When magnesium on the germanium site in ordered GeSe0.75S0.25 [P-1] (chemically ordered alloy, 2i lattice site, coordination shell of 1 S and 2 Se with mean radius 2.53 Å) is calculated with DD-RSH-CAM, the minimum Mg–S interatomic distance in charge state 0 is 2.46 Å and the displacement of Mg from the lattice site in charge state 0 is 0.16 Å.